Simulation summary

| Compound | Space group | System | Theory | Remark | Surface energy γ [J m⁻²] |
|---|---|---|---|---|---|
| Heusler TiCo2Al | Fm-3m | (110) surface, 4.1 Å film | LDA | doubtful: it includes the strain energy of another functional's geometry | 2.44 |
| CuAl2-type Ta2Ni | I4/mcm | (100) surface, 9.2 Å film | r²SCAN | - | 3.02 |
| Y2PdGe | Amm2 | (110) surface, 11.5 Å film | r²SCAN | - | 1.11 |
| monoclinic ZnAg4 | C2/m | (110) surface, 10.2 Å slab | GGA-PBEsol | - | 1.26 |
| orthorhombic Na2KP | Pmmn | (010) surface, 9.6 Å slab | HSE | - | 0.32 |
| tetragonal CoRuSc4 | I422 | (100) surface, 15.6 Å slab | r²SCAN | - | 1.29 |
| tetragonal GaFe4Ti3 | P4/mmm | (110) surface, 8.2 Å slab | r²SCAN | doubtful: it includes the strain energy of another functional's geometry | 2.08 |
| MgNb2S4 | Pnnm | (001) surface, 8.4 Å film | PET-MAD-S 1.6+D3(BJ) (machine-learned potential) | - | 1.81 |
| orthorhombic InPd2 | Pnma | (100) surface, 8.4 Å slab | GGA-PBEsol | - | 1.40 |
| fully lithiated graphite (LiC6) | - | (10-10) surface, 7.5 Å slab | PET-OMat-S (machine-learned potential) | - | 3.79 |
| tetragonal Ag5ScY4 | P4/mmm | (110) surface, 5.0 Å slab | r²SCAN | - | 1.08 |
| tetragonal Ru4CaGe6 | I-42m | (100) surface, 9.7 Å slab | GGA-PBEsol | - | 1.95 |
| rhombohedral ordered Mg0.4Zn0.6S0.4Te0.6 | R3m | (11-20) surface, 8.4 Å slab | r²SCAN | - | 0.30 |
| tetragonal Al8Ti | I4/mmm | (001) surface, 5.8 Å slab | GAM | doubtful: it includes the strain energy of another functional's geometry | 2.10 |
| monoclinic SnTa2O6 | C2/m | (110) surface, 14.1 Å slab | GGA-PBEsol | doubtful: the cells may differ in a second way, such as a distortion that only some of them made, so their differences needn't come from the stated change | 0.57 |
| tetragonal Mo2VB2 | P4/mbm | (101) surface, 9.6 Å slab | LDA | doubtful: it includes the strain energy of another functional's geometry | 4.07 |